DFT results

With HSE, we obtain for SrCu2SnSe4 in Ama2 a computed band gap of 1.5 eV.

Calculations on takedaite (tricalcium diborate) with DD-r²SCANH yield a computed band gap of 8.7 eV.

With r²SCAN, we obtain for Cd2OBr2 in I-4m2 a computed band gap of 1.5 eV.

With HSE, we obtain for In2TeCl6 in Fm-3m a computed band gap of 3.1 eV.

Calculations on vacancy-ordered double perovskite cesium hexaiodostannate with HSE yield a computed band gap of 1.0 eV.

Calculations on AlLiNa2F6 in Fm-3m with r²SCAN+rVV10 yield a computed band gap of 7.8 eV.

With HSE, we obtain for MgSb2O4 in P21/c a computed band gap of 3.3 eV.

With HSE, we obtain for Ba2TiO6Te in R3m a computed band gap of 3.6 eV.

With GW (G₀W₀@r²SCAN), we obtain for cesium zinc borate fluoride (CsZn2(BO3)F2) in R32 (start: r²SCAN) a computed band gap of 7.0 eV.

With HSE, we obtain for Sn2AlLiAs4 in I-4 a computed band gap of 1.4 eV.

Calculations on TiHfK4O6 in Cm with r²SCANh yield a computed band gap of 5.2 eV.

Calculations on InMg2Sr2 in Immm with GGA-PBEsol yield a computed band gap of 0.0 eV.

Calculations on Al2K2As2O7 in P3 with HSE yield a computed band gap of 5.4 eV.

With HSE, we obtain for BiBaK in P-62m a computed band gap of 0.8 eV.

With r²SCAN, we obtain for Ga2MgSc2 in P4/mbm a computed band gap of 0.0 eV.

Calculations on germanium(II) chloride (GeCl2) in Pnma with HSE yield a computed band gap of 3.9 eV.